First-principles data

Q: What does PBEsol give for hcp Ni (0001) (8.2-Å-thick slab)?
A: The total magnetic moment per atom is 0.64 Bohr magnetons per atom.

Q: What does PBEsol give for the (11-20) surface of β-MoB2 [R-3m] (9.0 Å film)?
A: The calculated band gap is 0.00 eV.
As measured, bulk MoB2 (phase not stated) has a band gap of 0 eV (a metal, no gap).

Task: estimate the PBE+D3(BJ) result for a Mg-on-In substitution in GaInSSe [No. 187] (1 of 8 replaced) (remark: doubtful).
Answer: cell spin magnetic moment 0.203 Bohr magnetons and largest atomic spin magnetic moment 0.020 Bohr magnetons

Task: estimate the rev-vdW-DF2 result for neutral W on the Se site (next to 3 Mo) in MoWS2Se2 [No. 156] (24-atom supercell, referenced to the pure elements).
Answer: defect formation enthalpy ΔHf 5.74 eV

Q: What does PBEsol give for a vanadium-on-Si substitution (next to 3 N and 1 O) in BaSi6N8O [No. 8] (1 of 12 replaced) (remark: doubtful: it relaxed to a cell whose proportions differ from the given one's by over 8%)?
A: The cell spin magnetic moment is 0.999 Bohr magnetons and the largest atomic spin magnetic moment is 0.899 Bohr magnetons.

Task: estimate the PW91 result for Cu3Ni2 (001) [No. 12] (10.6-Å-thick slab) (remark: doubtful: it includes the strain energy of another functional's geometry).
Answer: surface energy γ 2.48 J m⁻²

Q: What does PBEsol give for the (100) surface of LaCu2Ge2 [I4/mmm] (4.2 Å film) (remark: doubtful)?
A: The D(E) averaged from about 0.2 eV below to about 0.2 eV above EF is 0.341 states/eV per atom.

Task: estimate the vdW-DF-C09 result for a neutral vacancy on the Ga sublattice (site 6 of 6) in Ga6N5As [No. 156] (36-atom simulation cell).
Answer: D(E) averaged from about 0.4 eV below to about 0.4 eV above EF 0.070 states/eV per atom

Task: estimate the PET-OMat-S (machine-learned potential) result for a sheet of WVS3Te [Pmn21] (1 layer) (remark: doubtful: it includes the strain energy of another functional's geometry).
Answer: formation energy per atom -0.68 eV/atom

Task: estimate the r²SCAN result for a neutral O vacancy in BeTeO4 [I-4] (30-atom cell).
Answer: average outward displacement of the defect's nearest neighbors 0.141 Å and max. displacement of host atoms 0.511 Å

Task: estimate the HSE06@PBE result for GaAlN2 (11-20) [No. 156] (9.5-Å-thick slab).
Answer: calculated band gap 3.49 eV

Task: estimate the LDA result for H-phase Ti2CS.
Answer: D(E) averaged from about 0.2 eV below to about 0.2 eV above EF 0.240 states/eV per atom